First-principles data

We ran r2SCAN meta-GGA on Rh (rhodium) (Fm-3m) (under equibiaxial tensile strain in the (100) plane, relaxed along the normal) (remark: run without spin, though a magnetic state lies lower at the highest stress) and found that its volume strain ε_V at 0.8% in-plane biaxial strain is 0.9 %, its volume strain ε_V at 2% in-plane biaxial strain is 2.2 %, its volume strain ε_V at 4% in-plane biaxial strain is 4.4 % and its volume strain ε_V at 6% in-plane biaxial strain is 6.4 %.
When TiO2 (α-PbO2 prototype, 12 f.u.) with 4 Mg-for-Ti and 8 Ta-for-Ti substitutions (most stable of the configurations tested, unstressed) is calculated with r2SCAN+rVV10 (remark: this method missed its lab check; these methods wrongly put other TiO2 phases below rutile; the α-PbO2-type cell's phonons weren't tested), the energy difference ΔE relative to the rutile structure is 30.4 meV per formula unit.
We ran PW6B95-D3(BJ)//ωB97X-D3(BJ) on the gas-phase abstraction Cu(iPr-amd) + H → Cu(CH3CH(CH3)NC(CH2)NCH(CH3)CH3) + H2 (iPr-amd: N,N'-diisopropylacetamidinate) (remark: the same calculation in ωB97M-V missed its lab check on transition metals' reaction enthalpies) and found that its enthalpy change from reactants to products at 298 K is -33.2 kJ/mol.
When trisilylamine adsorbed on bare InP(110) (coverage 0.68 per nm², intact) is calculated with r2SCAN+rVV10, the Bader net charge on the adsorbed molecule or its fragments is 0.02 e and the vacuum energy level shift on adsorption is -0.41 eV.
When the aqueous cleavage of the Si-N bond of Si(NH2)3-NH2 (a cluster model of silicon nitride) by HF with H3PO4 (3 further explicit waters, etchant at 1 mol/L, its parts already together, associative path) is calculated with ωB97M-V/SMD//B3LYP-D4 (remark: this method missed its lab check), the electronic energy of INT3 (adduct) relative to the separated reactants is -231.5 kJ/mol, the electronic energy of TS4 (Si–N bond cleavage) relative to the separated reactants is -193.2 kJ/mol and the product complex (PC) electronic energy relative to infinitely separated reactants is -250.7 kJ/mol.
We ran a collision-limit estimate on CCSD(T)//PBE0-D3(BJ) with Lindemann falloff on the gas-phase reaction WOF4 → WOF3 + F (remark: not checked against measurements) and found that its lg(k_upper / s⁻¹) at 300 °C, 100 Pa of N2 is -30.5.
We ran r2SCAN meta-GGA on the 12 non-hydroxyl O atoms (those within 4 Å of the defect) at interstitial H (charge -1; as a hydroxyl; nearest metals In at 2.6 Å, Zn at 2.7 Å, In at 2.8 Å, Zn at 2.8 Å and Zn at 2.9 Å) in amorphous In-Zn-O with In:Zn = 1:2 (remark: not checked against measurements; a learned potential made the glass; metals trap two of the electrons, and in HSE06 such forms are almost never as stable as charge +1; includes a lasting rearrangement of the glass; without the cell's charged background, about 0.2 eV higher per unit of positive charge) and found that its average defect-induced change in the initial-state O 1s binding energy of the same atoms is -0.03 eV.
When InRuSc2 (P4/mmm) (Fuchs–Sondheimer p = 0, no grain-boundary scattering, averaged over orientations) is calculated with RPBE + a Boltzmann size-effect model (remark: not checked against measurements; its bulk resistivity comes from a calculation that missed its lab check), the resistivity of a 5 nm wide square wire at 295 K is 59.4 μΩ-cm, the resistivity of a 10 nm wide square wire at 295 K is 37.1 μΩ-cm, the resistivity of a 20 nm wide square wire at 295 K is 26.0 μΩ-cm and the resistivity of a 50 nm wide square wire at 295 K is 19.5 μΩ-cm.
We ran ωB97M-V without VV10//ωB97X-D3(BJ) on gaseous AlH(OH2) (name: aquahydridoaluminium) (remark: not checked against measurements; a structure keeps a stray imaginary mode) and found that its α_iso (static, electronic) is 9.12 Å^3.
We ran HSE06 hybrid DFT on an O vacancy with added F near the interface of amorphous Al2O3 on β-Ga2O3(-201) (1.1 Å into the β-Ga2O3 from interface 1) (remark: one site in one model; not checked against measurements) and found that its passivation reaction energy (negative if exothermic) exchanging atoms with F2 molecules (Fermi level at mid-gap of β-Ga2O3) is -4.64 eV and its passivation reaction energy (negative if exothermic) from HF, releasing 1/2 H2 (Fermi level at mid-gap of β-Ga2O3) is -1.74 eV.
When the Si_{C}–Sc_{Si} pair in 4H-silicon carbide (4H polytype, charge state 0, C_3v symmetry) is calculated with RPBE at r2SCAN's lattice, the mean separation of the defect's silicon atom from 3 neighbouring silicon atoms is 2.175 Å.
When a pair of neutral Be and Mn atoms in vacuum (minimum-energy electronic state among those found) is calculated with scalar-relativistic r2SCAN, the gap from the lowest to the next electron configuration found with the atoms 0.1 Å apart is 0.31 eV, the gap from the lowest to the next electron configuration found with the atoms 0.125 Å apart is 0.37 eV, the gap from the lowest to the next electron configuration found with the atoms 0.15 Å apart is 0.84 eV, the gap from the lowest to the next electron configuration found with the atoms 0.7 Å apart is 0.48 eV, the gap from the lowest to the next electron configuration found with the atoms 0.8 Å apart is 0.01 eV and the gap from the lowest to the next electron configuration found with the atoms 0.9 Å apart is 0.63 eV.
When a Br_{O} center in monoclinic hafnium oxide (P21/c) (3-coordinate O site, mean O–Hf bond length 2.08 Å, spin-only moments 0 μB (charge +5) and 1 μB (charge +4)) is calculated with DD-r2SCAN (remark: it has rearranged away from the named sites; one charge is never the lowest (negative U); an unsure charge correction; the host itself traps this carrier about as well), the charge-state transition level (5+/4+) referenced to the VBM is 0.57 eV and the charge-state transition level (5+/4+) under the CBM is 6.01 eV.
When dissociative ionization of gaseous SnCl(NH2)3 into Sn(NH2)3 + Cl⁺ + 2 e⁻ by electron impact is calculated with B2GP-PLYP-D3(BJ)//ωB97X-D3(BJ) (remark: not checked against measurements), the thermodynamic threshold energy at 0 K is 16.76 eV.
When interstitial hydrogen in amorphous indium tin zinc oxide (In:Sn:Zn = 3:1:2) (model 1 (145 atoms/cell)) is calculated with HSE06 hybrid DFT (remark: a learned potential made the glass; not checked against measurements; the RPA puts such levels lower in energy), the (+1/-1) CTL below the CBM (minimum-energy site for each charge, hydridic H only at -1) is -1.24 eV and the E_C − ε(+1/-1) with each charge state at its lowest-energy site is -0.65 eV.
We ran r2SCAN+rVV10 on the reaction P=O + HF → P(F)-OH of one molecule with one P=O bond in P-doped silica glass (PSG, atomic P/Si = 1/8, Si32P4O74 supercell) (at one 1.46 Å bond picked for a low transition state, with the attacked P bonded to 4 O, and the double bond's O to 1 P, with the molecule beside it, before it reacts) (remark: the glass is a bond-switching model) and found that its distance from the attacked P to the double bond's O is 1.47 Å, its separation between the P under attack and the incoming molecule's F is 3.35 Å, its distance between the F of the molecule and the transferred H is 0.97 Å and its distance from the double bond's O to the transferred H is 1.57 Å.